DFT results

crystal & symmetry & system & functional & ionization potential [eV] \\
\hline
Cl2 Co2 O3 Te1 & P2$_1$/m & atomically thin sheet, thickness of 2 layers & DFT-r2SCAN & 6.8 \\